Calculated properties

| Crystal | Space group | Theory | Mixing energy relative to KCd2InSe2S2 and KMg2InSe2S2 in the Fmm2 structure [meV/atom] |
|---|---|---|---|
| KMgCdInSe2S2 | C2, #5 | DFT (LDA) | 2.472 |